[PW91] MnFePd3Pt3 [No. 38]: mean density of states in a window of roughly ±0.2 eV centred on EF = 0.753 states/eV per atom, spin polarization P close to the Fermi level = -3.26 %, highest spin moment of any atom = 3.674 μB
[PET-OMAD-S+D3(BJ) (machine-learned potential)] CdSnS2 [R3m]: cell volume per atom = 24.8 Å³ per atom
[r2SCAN+rVV10] HfTiS4 [No. 164], -1.2% uniaxial strain along [0001]: cell volume per atom = 20.6 Å³ per atom
[PBEsol] TiNb3CN3 [P4/mmm], +1% biaxial strain in the (001) plane: mean in-plane normal stress in the tension-positive convention = 6.122 GPa
[PBE] HfZrN2 [No. 123], +0.8% biaxial strain in the (001) plane: cell volume per atom = 12.2 Å³ per atom
[MACE-MPA-0+D3(BJ) (machine-learned potential)] InGa2Al2N5 [No. 160], +3% uniaxial strain along [1-100]: cell volume per atom = 11.9 Å³ per atom
[PET-MAD-S 1.6 (machine-learned potential)] Ba2HfTaO6 [No. 123], -1.2% uniaxial strain along [001]: energy relative to the unstrained structure = 2.177 meV per atom, applied uniaxial stress (σ > 0 for tension) = -4.117 GPa
[PBE] Ho4CoGa12 [No. 229]: unit-cell parameter a = 8.554 Å
[LDA] Nb6CN2 [P312]: cell volume per atom = 13.3 Å³ per atom
[LDA] FeNiHgPb [P4mm]: mean density of states in a window of roughly ±0.2 eV centred on EF = 0.897 states/eV per atom, mean magnitude of the group velocity on the Fermi surface = 2.690 10⁵ m/s, spin polarization P close to the Fermi level = -59.96 %, highest spin moment of any atom = 2.773 μB
[PBEsol] Zr3Ti2Ge3 [No. 193]: mean density of states in a window of roughly ±0.4 eV centred on EF = 0.595 states/eV per atom
[PBE] Sn3GeO8 [No. 10]: Hill shear modulus = 89.81 GPa, E_VRH = 230.9 GPa, Hill-averaged Poisson ratio = 0.286, polycrystalline longitudinal elastic wave velocity vl = 6.785 km/s, aggregate shear-wave velocity VS = 3.717 km/s